Computed values

Ti$_4$AuC$_2$As (P-6m2), $\mathrm{Li_{Au}}$ center, substitution level 1/4 by r²SCAN+SOC => substitution energy 1.07 eV
Na$_2$HOBr (P2$_1$/m), (010)-oriented surface, 3.7 Å thin film by DFT (LDA) (remark: doubtful: it includes the strain energy of another functional's geometry) => surface energy 0.39 J/m²
LaY2Ni4Zn2 (C2/m), (010) surface, 8.2 Å film by DFT-HSE06 (remark: doubtful: it includes the strain energy of another functional's geometry) => surface energy 1.36 J/m²
Mg3Ga2Si3N8 (P-4), neutral Mg-on-Ga antisite (site 2 of 2), 32-atom cell by DFT-r2SCAN => net spin moment of the cell 1 μB, largest spin moment on one atom 0.107 μB